DFT (PBE) gives GeSi4C4Sn (R3m) (+0.8% biaxial strain parallel to (0001)) (remark: doubtful) an E(ε) − E(0) of 1.810 meV atom⁻¹.
DFT (PBE) gives ZnGeN2 (P3m1) (+0.8% biaxial strain in the (10-10) plane) an E(ε) − E(0) of 1.289 meV atom⁻¹ and an average in-plane stress (tensile positive) of 2.224 GPa.
DFT (PBEsol) predicts that ZnHgSTe (Pmm2) (+4.5% shear, axes [100] and [001]) has an E(ε) − E(0) of 4.461 meV atom⁻¹ and a shear stress of 1.208 GPa.
PET-OMat-S (machine-learned potential) gives Ge5SiN8 (F-43m) (-2% biaxial strain parallel to (001)) an E(ε) − E(0) of 10.81 meV atom⁻¹ and an average in-plane stress (tensile positive) of -9.051 GPa.
r2SCAN meta-GGA gives CoPdSi4 (R-3m) (uniaxial strain ∥ [0001]: -2%) an E(ε) − E(0) of 2.182 meV atom⁻¹ and a σ (uniaxial, tension positive) of -2.495 GPa.
PBE+D3(BJ) predicts that hexagonal gallium(II) sulfide ((0001) plane strained biaxially by +2%, remaining dimensions unchanged) (remark: doubtful) has an E(ε) − E(0) of 6.622 meV atom⁻¹.
PET-MAD-S 1.6 (machine-learned potential) gives Sc2GeHfO7 (Cm) (-1% biaxial strain parallel to (001)) an E(ε) − E(0) of 1.982 meV atom⁻¹ and an average in-plane stress (tensile positive) of -2.413 GPa.
DFT (PBE) predicts that a sheet of aluminum trichloride (+1% in-plane biaxial strain) has an E(ε) − E(0) of 1.262 meV atom⁻¹ and a mean normal membrane stress (tension positive) of 0.510 N/m.
DFT (PBEsol) predicts that Na4BrCl3 (Pm-3m) ((001) plane strained biaxially by +4.5%, remaining dimensions unchanged) has an E(ε) − E(0) of 13.49 meV atom⁻¹ and an average in-plane stress (tensile positive) of 2.100 GPa.
rigid-ion Morse (force field) predicts that rutile GeO2 (P42/mnm) (-0.75% uniaxial strain along [110]) has an E(ε) − E(0) of 0.748 meV atom⁻¹ and a σ (uniaxial, tension positive) of -3.419 GPa.
PBEsol+D3 predicts that 1T-tin(IV) sulfide (uniaxial strain ∥ [1-100]: -1%) has an E(ε) − E(0) of 0.822 meV atom⁻¹ and a σ (uniaxial, tension positive) of -1.220 GPa.
DFT (PBE) predicts that tetragonal perovskite barium titanium oxide (+2.4% biaxial strain parallel to (100)) (remark: doubtful: it includes the strain energy of another functional's geometry) has an E(ε) − E(0) of -4.680 meV atom⁻¹.
PET-OMAD-S (machine-learned potential) gives Sn2Ge3SiN8 (Cm) ((001) plane strained biaxially by +1.5%, remaining dimensions unchanged) an E(ε) − E(0) of 7.740 meV atom⁻¹ and an average in-plane stress (tensile positive) of 7.335 GPa.
r2SCAN meta-GGA gives Cd2SO (P4/mmm) (+0.5% biaxial strain in the (110) plane) an E(ε) − E(0) of 0.443 meV atom⁻¹ and an average in-plane stress (tensile positive) of 0.835 GPa.
DFT (PBE) predicts that PbCdSSe (R3m) (uniaxial strain ∥ [0001]: -2%) has an E(ε) − E(0) of 1.766 meV atom⁻¹ and a σ (uniaxial, tension positive) of -1.091 GPa.
PET-OMAD-S (machine-learned potential) predicts that Zr3TiN4 (Pmmm) (+0.8% biaxial strain parallel to (010)) has an E(ε) − E(0) of 2.569 meV atom⁻¹ and an average in-plane stress (tensile positive) of 4.493 GPa.